{"compound": "YInN2", "space_group": "P3m1", "system": "on the lattice of ScInN2", "method": "GW (G₀W₀@PBE)", "theoretical smallest valence-to-conduction band gap at the same k-point [eV]": 1.756}
{"compound": "CuMnP", "space_group": "P4/nmm", "system": "uniaxial strain ∥ [100]: +1.2%", "method": "DFT (PBE)", "mean density of states in a window of roughly ±0.2 eV centred on E_F [states/eV per atom]": 0.288, "maximum site-projected spin moment [Bohr magnetons]": 2.892, "strain energy per atom [meV/atom]": 0.602, "σ (uniaxial, tension positive) [GPa]": 1.532}
{"compound": "ZnSn2GeO4", "space_group": "Cm", "system": "-1.2% biaxial strain in the (100) plane", "method": "DFT (PBE)", "atomic volume [A^3/atom]": 16.7}
{"compound": "In₄Ga₂As₃Sb₃", "space_group": "Amm2", "system": "at a pressure of 1.5 GPa", "method": "PBE+D4", "mean density of states in a window of roughly ±0.4 eV centred on E_F [states/eV per atom]": 0.314}
{"compound": "AuGaTe₂", "space_group": "P4/nmm", "system": "-1.5% isotropic strain within the (001) plane", "method": "MACE-MPA-0 (machine-learned potential)", "atomic volume [A^3/atom]": 24.5}
{"compound": "ZnPbO₂", "space_group": "P4mm", "system": "+2% uniaxial deformation along [100], cell otherwise fixed", "method": "HSE06@PBE", "theoretical smallest valence-to-conduction band gap at the same k-point [eV]": 3.071}
{"compound": "rhombohedral LaAlO₃", "space_group": "R-3c", "system": "under biaxial strain of +3% in the (11-20) plane, other dimensions fixed", "method": "HSE06@PBE", "theoretical energy gap [eV]": 5.26, "expt.": "unstrained LaAlO3 (perovskite, R-3c): band gap = 5.6 eV"}
{"compound": "AlB2-type BaGa₂", "space_group": "P6/mmm", "method": "DFT (PBEsol)", "atomic volume [A^3/atom]": 28.0}
{"compound": "Rb₄PF", "space_group": "P-6m2", "method": "PBE+D3(BJ)", "remark": "doubtful; without LO-TO splitting", "highest-frequency Γ mode without LO–TO splitting [cm⁻¹]": 192}
{"compound": "LaYB₄C₄", "space_group": "P4/m", "method": "MS2", "mean density of states in a window of roughly ±0.2 eV centred on E_F [states/eV per atom]": 0.189}
{"compound": "ordered RuGe₀.₂₅Si₀.₇₅", "space_group": "R3", "system": "+1.5% isotropic strain within the (11-20) plane", "method": "DFT (PBE)", "unit-cell parameter c [angstrom]": 8.473, "volumetric mass density [g/cc]": 8.386, "nearest-neighbor distance averaged over all atoms [angstrom]": 2.412, "shortest Ge–neighbor distance in the first coordination shell [angstrom]": 2.460, "largest Ge–ligand distance in the first coordination shell [angstrom]": 3.028, "strain along the (11-20) plane normal [%]": -1.017}
{"compound": "TaCu", "space_group": "C2/m", "system": "+2% isotropic strain within the (010) plane", "method": "optB88-vdW", "mean density of states in a window of roughly ±0.2 eV centred on E_F [states/eV per atom]": 0.688, "strain energy per atom [meV/atom]": 6.843, "average in-plane stress (tensile positive) [GPa]": 3.584}
{"compound": "NiPt3Si4", "space_group": "I4mm", "method": "DFT (PBE)", "atomic volume [A^3/atom]": 14.1}
{"compound": "ordered HgSe₀.₅Te₀.₅", "space_group": "R3m", "system": "fixed Cd₂SeTe cell", "method": "PBE0", "remark": "doubtful: the k-mesh, or the interpolation on it, may be too coarse", "theoretical energy gap [eV]": 0.45}
{"compound": "CdHgS2", "space_group": "P3m1", "system": "+2% uniaxial strain along [0001], other dimensions held", "method": "DFT (PBEsol)", "remark": "without LO-TO splitting", "highest-frequency Γ mode without LO–TO splitting [cm⁻¹]": 282}
{"compound": "Zr₂Nb₄C₃N₃", "space_group": "P3m1", "method": "DFT-LDA", "atomic volume [A^3/atom]": 11.1}